| Formula | Case | Theory | ²⁷Al nuclear quadrupole coupling constant (NQCC) [MHz] | Voronoi spin population of the atom [electrons] |
|---|---|---|---|---|
| AlN (aluminum nitride) | Zr_Al–Mg_Al complex, charge -1, spin 1/2, about Cs symmetry, nucleus: Al with 4 N at 1.87 to 1.88 Å, 2.96 Å from the atom with the most spin, mean of 2 alike | DD-PBE0 on HSE06 geometries | 2.88 | 0.018 |
| corundum (aluminum oxide) | Cl_O–Ca_Al complex, charge +1, spin 1/2, about C1 symmetry, nucleus: Al with 6 O at 1.80 to 2.04 Å, 2.01 Å from the atom with the most spin | DD-PBE0 on HSE06 geometries | 5.58 | -0.008 |